First-principles data

tetragonal TlAu(CN)4 [I4_1/a] by r2SCAN meta-GGA -> magnetic moment 0.00 μ_B/atom
tetragonal Ge2C [P4_2/ncm] by BEEF-vdW -> magnetic moment 0.00 μ_B/atom
tetragonal Li6InSb [P4/mmm] by r2SCAN meta-GGA -> magnetic moment 0.00 μ_B/atom
tetragonal LiAcBi2Te [P4/nmm] by DFT-LDA -> magnetic moment 0.00 μ_B/atom
orthorhombic BaSrSnO4 [Cmc2_1] by r2SCAN meta-GGA -> magnetic moment 0.00 μ_B/atom
monoclinic Rb2ThO3 [C2/m] by HSE06 hybrid DFT -> magnetic moment 0.00 μ_B/atom
tetragonal lead sulfocyanate [P-4m2] by r2SCAN meta-GGA -> magnetic moment 0.00 μ_B/atom
KBe2Zn2P3 [R-3m] by r2SCAN meta-GGA -> magnetic moment 0.00 μ_B/atom
orthorhombic KNa(NO2)2 [Pmm2] by r2SCAN meta-GGA -> magnetic moment 0.00 μ_B/atom
orthorhombic BaNiO2 [Cmcm] by r²SCAN+U -> magnetic moment 0.00 μ_B/atom
monoclinic GdHS2 [P2_1/m] by r2SCAN meta-GGA -> magnetic moment 0.00 μ_B/atom
rhombohedral Na2Hf(OH)6 [R-3] by r²SCAN+rVV10 -> magnetic moment 0.00 μ_B/atom
tetragonal KCdSb [P4/nmm] by r²SCAN+rVV10 -> magnetic moment 0.00 μ_B/atom
1T-Nb2CS2 by r²SCAN+rVV10 -> magnetic moment 0.00 μ_B/atom
monoclinic KPdSn [P2_1/m] by r2SCAN meta-GGA -> magnetic moment 0.00 μ_B/atom
monoclinic Li3Y4Ir2I6 [Pm] by r²SCAN+rVV10 -> magnetic moment 0.00 μ_B/atom